Simulation summary

nitrogen dangling bond with three Ga neighbours plus an added F atom, near the interface of SiO2 grown on the polar faces of Al0.25Ga0.75N, 1.1 Å inside Al0.25Ga0.75N from interface 2, SiO2/Al0.25Ga0.75N on the (000-1) N face
functional: HSE06
remark: one site in one model; a metastable level; a lower structure may be missing; the carrier is trapped on other atoms nearby; this method missed its lab check
(+1/0) charge transition level above the VBM of Al0.25Ga0.75N: 0.77 eV

Al vacancy in the near-interface region of Si3N4 on polar-face Al0.25Ga0.75N, 3.2 Å deep in Al0.25Ga0.75N, measured from interface 1 (metal-polar (0001) face of Al0.25Ga0.75N against Si3N4), 4 N neighbours
functional: TASK
remark: one site in one model; the defect moves or rebonds away from this site; the same calculation in HSE06 missed its lab check
(0/-1) charge transition level above the VBM of Al0.25Ga0.75N: 0.94 eV
(-1/-2) charge transition level above the VBM of Al0.25Ga0.75N: 1.30 eV